r²SCAN gives ordered Hf0.5Ti0.5W2 (space group F-43m, cubic) a NN W–W separation of 2.66 angstrom, a first-neighbor distance r(Hf–W) of 3.12 angstrom and a first-neighbor distance r(Ti–W) of 3.12 angstrom.

r²SCAN+rVV10 predicts that C12H24CdCl6N4O2 (space group P-1, triclinic) has a first-neighbor distance r(H–O) of 0.97 angstrom, a first-neighbor distance r(N–H) of 1.03 angstrom, a first-neighbor distance r(H–C) of 1.08 angstrom, a NN C–C separation of 1.38 angstrom, a first-neighbor distance r(H–Cl) of 2.12 angstrom and a first-neighbor distance r(Cd–Cl) of 2.61 angstrom.

r²SCAN+rVV10 gives K2Na2CeS4 (space group C2/m, monoclinic) a first-neighbor distance r(Ce–S) of 2.71 angstrom, a first-neighbor distance r(Na–S) of 2.71 angstrom and a first-neighbor distance r(K–S) of 3.11 angstrom.

r²SCAN+rVV10 predicts that C7H16N2O (space group P21212) has a first-neighbor distance r(H–N) of 1.02 angstrom, a first-neighbor distance r(C–H) of 1.09 angstrom and a first-neighbor distance r(C–O) of 1.25 angstrom.

r²SCAN predicts that Mg2AgGa3 (space group Pmm2, orthorhombic) has a NN Ga–Ga separation of 2.54 angstrom, a first-neighbor distance r(Ag–Ga) of 2.58 angstrom, a first-neighbor distance r(Mg–Ag) of 2.93 angstrom and a first-neighbor distance r(Mg–Ga) of 2.95 angstrom.

r²SCAN gives Pt3Bi2Sb (space group Cmcm, orthorhombic) a first-neighbor distance r(Pt–Sb) of 2.74 angstrom, a NN Pt–Pt separation of 2.77 angstrom and a first-neighbor distance r(Pt–Bi) of 2.88 angstrom.

r²SCAN gives Ti2Te (space group Cmcm, orthorhombic) a first-neighbor distance r(Ti–Te) of 2.81 angstrom and a NN Ti–Ti separation of 2.89 angstrom.

r²SCAN+rVV10 gives GeSF2 (space group Pnna, orthorhombic) a first-neighbor distance r(Ge–F) of 1.72 angstrom and a first-neighbor distance r(Ge–S) of 2.20 angstrom.

r²SCAN+U predicts that Li4MgNi3O8 (space group P2/c) has a first-neighbor distance r(Ni–O) of 1.88 angstrom, a first-neighbor distance r(Li–O) of 1.97 angstrom and a first-neighbor distance r(Mg–O) of 2.01 angstrom.

r²SCAN predicts that tricalcium diborate (Ca3(BO3)2) (space group Pnnm, orthorhombic) has a first-neighbor distance r(B–O) of 1.38 angstrom and a first-neighbor distance r(Ca–O) of 2.30 angstrom.

r²SCAN predicts that α-Ti2Be17 has a NN Be–Be separation of 2.10 angstrom and a first-neighbor distance r(Ti–Be) of 2.55 angstrom.

r²SCAN gives ordered NiSb0.5As0.5 (space group Pbcm, orthorhombic) a first-neighbor distance r(Ni–As) of 2.42 angstrom and a first-neighbor distance r(Ni–Sb) of 2.56 angstrom.